DFT results

[rev-vdW-DF2] trigonal Li(AsF5)15(BF4) (space group P3m1, no. 156): net magnetic moment μ = 0.00 μB/atom
[DFT (r2SCAN)] cubic Ta3Co4Be7B (space group Fm-3m, no. 225): modulus of rigidity (G) = 135 GPa, Young's modulus = 335 GPa
[DFT (r2SCAN)] ScAl7O12 (space group R-3), (01-15) surface: surface energy per unit area = 1.89 J/m^2
[DFT (r2SCAN)] triclinic GdCuGe24Si32P5H (space group P1, no. 1): modulus of rigidity (G) = 55 GPa, Young's modulus = 134 GPa
[hybrid DFT (HSE06)] orthorhombic potassium thiocyanate: computed smallest direct band-gap energy Eg,dir = 5.34 eV
[r2SCAN+rVV10] rhombohedral Ru2PoTe3 (space group R-3, no. 148): net magnetic moment μ = 0.00 μB/atom
[DFT (r2SCAN)] orthorhombic Ti3IrO (space group Pnma, no. 62): crystal density = 8.66 g/cm3, energy above the convex hull of competing phases = 3 meV/atom, E_coh per atom = 6.40 eV atom⁻¹, N(EF) = 0.63 per eV per atom
[DFT (r2SCAN)] monoclinic NaCuP2O6 (space group C2/c, no. 15): bulk modulus K = 52 GPa
[hybrid DFT (HSE06)] orthorhombic ZnInAlO4 (space group Cmcm, no. 63): electronic part of the relative permittivity (εel) = 3.50, min. optical phonon freq. (Γ point) = 83 1/cm, highest Γ-point phonon frequency including LO–TO splitting = 868 1/cm
[r2SCAN+U] triclinic Ni7Ga2O10 (space group P1, no. 1): V/N = 9.5 Å³ per atom
[r2SCAN+rVV10] rhombohedral Cs3Bi2Ta3O12 (space group R-3m, no. 166): crystal density = 6.41 g/cm3, energy above the convex hull of competing phases = 64 meV/atom, E_coh per atom = 5.78 eV atom⁻¹
[r2SCAN+U] SrCu2O4 (space group I41/a): V/N = 12.0 Å³ per atom